First-principles data

DFT (r2SCAN) run on Zr4ZnP in P4/mcc finished: net moment = 0.00 μB/atom
r2SCAN+D4 run on TeO2Cl2 in No. 64 finished: net moment = 0.00 μB/atom
DFT (r2SCAN) run on intermetallic Rb3AuGa8 in No. 119 finished: net moment = 0.00 μB/atom
r2SCAN+rVV10 run on AgAsS2 in No. 9 finished: net moment = 0.00 μB/atom
r2SCAN+D4 run on BiPtBr (bismuth platinum bromide) in No. 129 finished: net moment = 0.00 μB/atom
r2SCAN+rVV10 run on Li5Al6H4 in R-3m finished: net moment = 0.00 μB/atom
DFT (PBEsol) run on Nb8MoC8 (niobium molybdenum carbide) in No. 162 finished: net moment = 0.00 μB/atom
DFT (r2SCAN) run on intermetallic KGa4 in No. 139 finished: net moment = 0.00 μB/atom
r2SCAN+rVV10 run on AgAuS in Fd-3m finished: net moment = 0.00 μB/atom
hybrid DFT (HSE06) run on Lu2Cu2HgSe5 (lutetium copper mercury selenide) in No. 160 finished: net moment = 0.00 μB/atom
DFT (PBE) run on ScAgZnAsP in No. 156 finished: net moment = 0.00 μB/atom
DFT (r2SCAN) run on Ba(IO3)2 (barium iodate) in No. 8 finished: net moment = 0.00 μB/atom